First-principles data

compound	case	method	remark	transition level above valence band of monolayer MoS2 (+1/-1) [eV]
interstitial hydrogen close to the interface of a-HfO₂ on 1L MoS₂	0.3 Å into the monolayer MoS2 from interface 1, bonded to 1 O at charge +1, bonded to 1 Hf at charge -1	r²SCAN+rVV10	one site in one model; one charge is only metastable; its depth differs with its charge; the same calculation in HSE06 missed its lab check	2.27